DFT results

[CuF2(H2O)4]⁺(aq), six-coordinate octahedral, total spin 1 by B3LYP-D4/C-PCM with no outer waters -> highest harmonic vibrational frequency 3783 cm^-1
aqueous [Rh(C2H3O2)(H2O)5]²⁺, octahedral, singlet, ligand bound by 1 carboxyl O; ligand, in any protonation state: acetate by B3LYP-D4/C-PCM with no outer waters -> highest harmonic vibrational frequency 3772 cm^-1
NiCl4(H2O)2⁻ (aq), octahedral, spin multiplicity 2 by B3LYP-D4/C-PCM with no outer waters -> highest harmonic vibrational frequency 3807 cm^-1
[Ni(C2H2N3)(C2H3N3)(H2O)4]⁺(aq), octahedral, triplet, ligand bound by 2 ring N, protonated at ring N; ligand, in any protonation state: 1,2,4-triazole by B3LYP-D4/C-PCM with no outer waters -> highest harmonic vibrational frequency 3827 cm^-1